[r2SCAN] Cu3 Ni1 Pt4 (P4/mmm), uniaxial [100] strain of +3%: calculated energy gap = 0.00 eV
[r2SCAN] Mn4 Pd5 (I4/mmm), keeping the Mn₄Co₅ lattice: calculated energy gap = 0.00 eV
[HSE06@PBE] demicheleite-(Br) (BiSBr) (Pnma), under biaxial strain of +3.6% in the (010) plane, other dimensions fixed: calculated energy gap = 2.74 eV; vs experiment: unstrained BiSBr (Pnma): optical gap 1.96 eV (optical absorption)
[TASK] RbKHgSb (P-6m2): calculated energy gap = 0.00 eV
[LDA] F1 N1 Si1 Sn1 Zn6 (F4̄3m): calculated energy gap = 0.00 eV
[BEEF-vdW] C₈H₂Cl₄O₄ (C2/m), under an applied pressure of 6 GPa: calculated energy gap = 3.28 eV
[PBEsol] In2 O7 Ti2 (C2/m), +1% isotropic strain within the (001) plane: calculated energy gap = 3.12 eV
[TASK] Ca1 Mn1 Sb2 (P4/nmm): calculated energy gap = 0.00 eV
[HSE06+D3] C₁₉H₁₄F₆N₂ (P1̄), under an applied pressure of 0.5 GPa: calculated energy gap = 2.64 eV
[r2SCAN] Pd5 V1 (Cmmm): calculated energy gap = 0.00 eV
[HISS+SOC] Pt1 Ru3 Si4 Zr2 (P4̄m2): calculated energy gap = 0.00 eV
[PBEsol+DMFT] H6 Mg2 Ru1 (Fm3̄m), uniaxial [111] strain of +1%: calculated energy gap = 3.25 eV
[DD-RSH-CAM] C8H9NSe (P-1), at 0.5 GPa: calculated energy gap = 3.99 eV
[PBE0] B2 Ca2 O7 Si1 (P4̄2₁m), uniaxial [100] strain of -2%: calculated energy gap = 8.50 eV
[r2SCAN] FeRu3Al12 (Amm2), -1.5% biaxial strain in the (001) plane: calculated energy gap = 0.00 eV
[DD-RSH-CAM] C₂H₄N₂O₂ (P2₁/c), under an applied pressure of 1.5 GPa: calculated energy gap = 6.94 eV
[r2SCAN] Mg2SnSiN4 (I-4), -1% uniaxial strain along [001]: calculated energy gap = 2.64 eV
[LDA] O7 Sc2 Ti2 (Fd3̄m): calculated energy gap = 2.29 eV
[HSE06] ordered Bi₂Se₁.₅Te₁.₅ (R3m), keeping the Bi₄S₃Te₃ lattice: calculated energy gap = 0.48 eV
[HSE06] Hg5 S2 Se2 Te1 (C2/m), keeping the Pb₅S₂Se₂Te lattice (remark: doubtful: a control may not isolate what it is meant to, or may not be quite as described): calculated energy gap = 0.00 eV
[HSE06+D3] rhombohedral S, under an applied pressure of 0.5 GPa: calculated energy gap = 3.31 eV; vs experiment: S (orthorhombic, Fddd) at ambient pressure: band gap 2.6 eV
[r²SCAN+SOC] Rh1 Ta3 (Cmcm): calculated energy gap = 0.00 eV; vs experiment: Rh1 Ta3 (A15, Pm-3n): band gap 0 eV (a metal, no gap)
[SCAN0] Ba1 Ge1 O6 Os1 (P312): calculated energy gap = 2.64 eV
[PBEsol] Y3ScGa2Se6 (Cm), +0.8% biaxial strain in the (100) plane: calculated energy gap = 0.00 eV